At the PBEsol level, La at the Σ9 (221)[1-10] symmetric tilt grain boundary in bcc Mo (one solute atom per 0.89 nm²) (remark: only its sign in r2SCAN was checked against measurements) shows a solute-induced change in the work of separation per solute atom in the Rice-Wang model, lowest-energy site on either fracture surface (negative = embrittling) of -2.16 eV.